Calculated properties

compound  system  method  remark  Fermi level above the 4H-SiC VBM at which charge states -1 and -2 have equal formation energy [eV]  Fermi level above the 4H-SiC VBM at which charge states -2 and -3 have equal formation energy [eV]
Si vacancy near the SiO2-covered polar faces of 4H-SiC  3.8 Å from the SiO2/4H-SiC(000-1) interface (C face, interface 2), on the SiC side, site bonded to 4 C  TASK  one site in one model; the same calculation in HSE06 missed its lab check  2.01  2.58